Formula; Method; Remark; Result
Sr electrode on a-SiO2; r2SCAN meta-GGA; a learned potential made the glass; "metal gate effective work function 2.784 eV; vacuum work function of the separated metal slab 2.555 eV"
NbSc on amorphous Al2O3; r2SCAN meta-GGA; "a learned potential made the glass; this method failed a lab check: effective work function on HfO₂"; metal gate effective work function 3.464 eV
crystalline Hf3VC4 electrode on a-ZrO2; r2SCAN meta-GGA; "a learned potential made the glass; this method failed its lab check"; metal gate effective work function 4.149 eV
RuTa electrode on a-SiO2; r2SCAN meta-GGA; a learned potential made the glass; "metal gate effective work function 4.137 eV; vacuum work function of the separated metal slab 4.173 eV"
crystalline Os3Ta electrode on a-Al2O3; r2SCAN meta-GGA; "a learned potential made the glass; this method failed its lab check"; metal gate effective work function 4.725 eV
Pd3Al on amorphous Al2O3; r2SCAN meta-GGA; "a learned potential made the glass; this method failed a lab check: effective work function on HfO₂"; metal gate effective work function 4.709 eV
MoTa electrode on a-SiO2; r2SCAN meta-GGA; a learned potential made the glass; "metal gate effective work function 3.926 eV; vacuum work function of the separated metal slab 3.966 eV"
crystalline Lu electrode on a-HfO2; r2SCAN meta-GGA; "a learned potential made the glass; this method failed its lab check"; metal gate effective work function 3.410 eV
largely disordered Os3Tl on amorphous HfO2; r2SCAN meta-GGA; "a learned potential made the glass; this method failed its lab check"; metal gate effective work function 4.343 eV
crystalline VWN2 electrode on a-HfSiO4, interfacial oxygen 7 nm⁻²; r2SCAN meta-GGA; "a learned potential made the glass; this method failed its lab check"; metal gate effective work function 5.853 eV
crystalline Hf3Mo electrode on a-HfO2, interfacial oxygen 4.5 nm⁻²; r2SCAN meta-GGA; "a learned potential made the glass; this method failed its lab check"; metal gate effective work function 3.656 eV
largely disordered PbW electrode on a-ZrO2, interfacial oxygen 2 nm⁻²; r2SCAN meta-GGA; "a learned potential made the glass; this method failed its lab check"; metal gate effective work function 4.077 eV